(001)-(2×1) surface of Ge, clean away from the reaction site, reaction CH3* + H* → CH4(g) (recombinative desorption) at neighbouring atoms of two dimers in one row (Ge-CH3 and Ge-H), periodic surface cell, 2.56 nm² by r2SCAN+rVV10 → transition-state interatomic distance of the C–H bond made in the reaction 1.44 angstrom, TS bond length of the Ge–C bond that is cleaved 2.24 angstrom, TS bond length of the Ge–H bond that is cleaved 1.90 angstrom, lower bound on the imaginary vibrational wavenumber of the transition state 1305 cm^-1
otherwise hydrogen-terminated Si(110) surface, reaction CH3* + H* → CH4(g) (recombinative desorption) at two top atoms that face each other across a trough (Ge-CH3 and Ge-H), periodic surface cell, 1.25 nm² by r2SCAN+rVV10 → transition-state interatomic distance of the C–H bond made in the reaction 1.35 angstrom, TS bond length of the Ge–C bond that is cleaved 2.27 angstrom, TS bond length of the Ge–H bond that is cleaved 2.02 angstrom, lower bound on the imaginary vibrational wavenumber of the transition state 1225 cm^-1